formula; space group; theory; C44 [GPa]; C55 [GPa]; C66 [GPa]; C15 [GPa]; C25 [GPa]; C35 [GPa]
monoclinic Au2 C1 La8; C2/m; r²SCAN; 22.2; 12.4; 14.7; -6.9; -7.2; -2.2